Calculated properties

Q: What does r2SCAN give for SrSnSe2 (Cm)?
A: The calculated minimum direct band gap is 0.677 eV.

Task: estimate the PBEsol result for Ti3Pt3Ge2Si (P3m1).
Answer: calculated minimum direct band gap 1.336 eV

Q: What does HISS give for K4SiGeP4 (I222) (-2% strain applied along the [001] axis)?
A: The calculated minimum direct band gap is 2.572 eV.

Task: estimate the HSE03 result for spinel CdIn2O4 (under biaxial strain of +1% in the (110) plane).
Answer: calculated minimum direct band gap 2.312 eV